Calculated properties

With LDA, we obtain for tin-doped ZrO2 in the polar Pca2_1 phase, Sn on 6.25% of cation sites ((001) film, -2% biaxial strain, Zr30Sn2O64 SQS cell, homogeneous polarization switching with polar and spacer layers interchanged) (remark: the same calculation in r2SCAN+rVV10 missed its lab check; real films switch at far lower fields) an intrinsic coercive field from the path's steepest slope (forward) of 10.9 MV/cm and an intrinsic coercive field from the path's steepest slope (backward) of 10.8 MV/cm.